Calculated properties

gaseous P(NMe2), name: (dimethylamido)phosphorus by binary-encounter-Bethe (BEB) theory on G0W0 levels//ωB97X-D3(BJ) (remark: not checked against measurements) -> total electron-impact ionization cross section Q_ion(50 eV) 12.3 Å², total electron-impact ionization cross section Q_ion(70 eV) 12.6 Å², total electron-impact ionization cross section Q_ion(100 eV) 12.0 Å², total electron-impact ionization cross section Q_ion(200 eV) 9.20 Å², total electron-impact ionization cross section Q_ion(500 eV) 5.26 Å², total electron-impact ionization cross section Q_ion(1000 eV) 3.16 Å²
alpha-quartz SiO2, Sn-S pair (Sn_Si–S_O), net spin 1 μB at charge +3 and 0 μB at charge +2, in a metastable form at charge +3 by HISS (remark: it has rearranged away from the named sites; one charge is never the lowest (negative U); an unsure charge correction; such values missed their lab check) -> vertical emission energy for radiative electron capture at charge state +3 6.82 eV, E_opt (vertical), hole photoionization to the valence band from charge +3 2.15 eV
gaseous TaH2Cl, name: chlorodihydridotantalum by binary-encounter-Bethe (BEB) theory on Hartree-Fock orbitals with an ωB97M-V threshold (remark: not checked against measurements) -> ionization rate constant K_iz for Maxwellian electrons at T_e = 2 eV 3.7e-16 m³/s, ionization rate constant K_iz for Maxwellian electrons at T_e = 3 eV 2.6e-15 m³/s
Br-Ge(100) surface (2×1, 1 Br on each dimer atom), etch step (*Ge)2(*GeBr)GeBr + HF(g) → (*Ge)2(*GeBr)GeF + HBr(g) (HF replacing Br), 1.28 nm² cell by HSE06-D3(BJ)//r2SCAN+rVV10 with a CCSD(T) cluster correction (remark: not checked against measurements) -> ΔE_ads prior to reaction (< 0 when bound) -0.14 eV, E_rxn (non-interacting products minus non-interacting reactants) 0.65 eV, adsorbed product complex energy with respect to the isolated reactants 0.41 eV, E_des of the gaseous product 0.24 eV
short-circuited ZrN(111)/ZrO2(001)/ZrN(111) capacitor with a polar Pca2_1 film and N-terminated electrodes, 8 cation planes thick, rock-salt ZrN strained to fit the film, single domain, polarization counted from cubic fluorite by r2SCAN+rVV10 (remark: this method missed its lab check; the electrode is strained by up to 6.2%; an electrode reconstructed; an interface reacted; includes any change in the interface's bonding) -> ΔΦ_B for electrons (P away from electrode − P toward electrode) 0.68 eV, effective interfacial screening length 0.068 Å
one HCl molecule on free-standing graphene with a 16-atom hole (four rings, fused as in pyrene) whose 10 rim atoms are replaced by O, in its physisorption well by r2SCAN+rVV10 -> maximum displacement d_max of any atom in the sheet 0.01 Å, total m_spin 0.00 Bohr magnetons
amorphous indium zinc oxide with an atomic In:Zn ratio of 1:5, O atom (bonded to 1 In and 3 Zn; 2.22 Å from the defect) at an O vacancy (charge 0; the missing O was bonded to 4 Zn; nearest metals Zn at 1.6 Å, Zn at 1.7 Å, Zn at 1.8 Å, Zn at 2.0 Å and Zn at 3.4 Å) by r²SCAN (remark: not checked against measurements; a learned potential made the glass; with the core hole its sign may differ) -> initial-state O 1s core-level binding energy shift relative to the O average in the defect-free film 0.03 eV, initial-state ΔBE(O 1s) vs. the same atom without the defect 0.20 eV
β-Si3N4(0001) termination carrying 6.0 NH2 + 6.0 NH per nm², intact adsorbed Mo(NtBu)2(NMe2)2, coverage 0.67 per nm² by r2SCAN on r2SCAN+rVV10 geometries -> adsorbate-induced VL shift vs. the surface before adsorption -0.21 eV
η2-CuAl(001) (Al/Cu-terminated, axes b < c < a) with a C2H5 adlayer, 1.23 nm² cell by optB88-vdW//rev-vdW-DF2 (remark: not checked against measurements; the surface itself rearranges; at best metastable in rev-vdW-DF2; a forced packing, past saturation; may be far too high, as forms that rebuild the surface were set aside) -> average formation energy per adsorbate at a coverage of 9.7 nm⁻², relative to gas-phase CH4 and H2 1.74 eV
hexagonal BN, vacancy-C pair (V_N–C_B), at the measured lattice, charge +1, spin 1/2, about C2v symmetry, nucleus: B with 2 N at 1.42 to 1.47 Å, 2.66 Å from the atom with the most spin, mean of 2 alike by HSE (remark: in a test radical the isotropic part was over 25% off the all-electron value) -> smallest-magnitude principal value of the ¹¹B hyperfine tensor 101 MHz, intermediate-magnitude principal value of A(¹¹B) 102 MHz, boron-11 HFC principal value (largest in magnitude) 127 MHz, core contribution to A_iso(¹¹B) -6.92 MHz
F grain boundary diffusion along the Σ9 (114)[1-10] symmetric tilt boundary in fcc Ir by GGA-PBEsol (remark: the same calculation in r2SCAN missed its lab check) -> ΔE for moving the solute from its most stable bulk Ir site to the segregation site (negative = downhill) -1.58 eV
reaction CoCp(CO)2* → Co(cyclo[CCHCHCHCH])(CO)2* + H* on Si-terminated CoSi2(111) precovered with 3.4 (Cp) per nm², 1.49 nm² cell by RPBE//rev-vdW-DF2 (remark: the barrier may be far too high, as the path may not begin at the reactant's lowest pose; the surface itself rearranges; the layer rearranges into a higher form than its reference, and a lower one may exist; the search may have missed a lower arrangement of the layer; it binds differently on the clean surface) -> change in apparent activation energy relative to the clean surface, both measured from the gas phase 2.84 eV
the aqueous cleavage of the In-As bond of In(OH)2(H2O)-AsH2 (a cluster model of InAs) by HF, 3 further explicit waters, etchant at 1 mol/L, a path on which the metal first binds the new group by ωB97M-V/SMD//B3LYP-D4 (remark: this method missed its lab check; in ωB97M-V/SMD it lies below a neighboring minimum, so is no barrier from that side; includes the metal's uptake of water; the metal may hold too few waters) -> Gibbs free energy of TS3 (In-As bond cleavage) relative to the separated reactants at 25 °C 13.6 kJ mol⁻¹
third transition state in the aqueous oxidation of the Si-H bond of SiH2(OH)-H by peracetic acid, 3 further explicit waters, etchant at 1 mol/L, multistep oxidation; at this point: H-O forms, Si-H breaks, O-O breaks and 3 H transfers by B3LYP-D4/C-PCM -> r(Si–H_leaving) 1.588 Å, magnitude of the unstable-mode frequency 620 1/cm
N_O defect near the interface between amorphous Al2O3 and the amorphous InGa3Zn2O8 beneath it, 5.2 Å into the amorphous Al2O3 from interface 1, at a site bonded to 4 Al by TASK (remark: one site in one model; a metastable level in HSE06; includes a wider rearrangement of the stack; the same calculation in HSE06 missed its lab check) -> +3/+2 CTL referenced to the VBM of amorphous InGa3Zn2O8 0.98 eV, +2/0 CTL referenced to the VBM of amorphous InGa3Zn2O8 0.59 eV
oxygen vacancy with incorporated hydrogen near the interface between amorphous Al2O3 and the amorphous SiO2 beneath it, 2.6 Å into the amorphous Al2O3 from interface 1 by HSE (remark: one site in one model; shallow levels aren't counted; the passivant doesn't stay bonded at the defect; includes a wider rearrangement of the stack; its depth differs with its charge) -> stable charge state q at E_F = E_V (amorphous Al2O3) 3 e, stable charge q with the Fermi energy at the amorphous Al2O3 conduction-band edge -1 e